formula & symmetry & system & functional & remark & result \\
\hline
La2SeO5 & Aem2 & at 8 GPa & DFT (PBEsol) & - & average volume per atom 15 Å^3/atom \\
MgPbHg₂S₄ & I4̄2m, no. 121 & - & HISS & without LO-TO splitting & highest optical phonon frequency at Γ 330 cm⁻¹ \\
TiAu₂Zn & I4/mmm, no. 139 & lattice parameters set to TiPd₂Zn values & r2SCAN meta-GGA & - & e-ph resistivity at room temperature (I ∥ ab) 24.38 μΩ·cm; phonon-limited resistivity along the c axis at room temperature 30.83 μΩ·cm; total EPC strength λ 0.364; electronic mean free path at room temperature 5.567 nm \\
AlSiCN & P3m1, no. 156 & under uniaxial strain of -2.4% in the [112̄0] direction, other dimensions fixed & rSCAN & - & calculated lowest direct bandgap 4.860 eV \\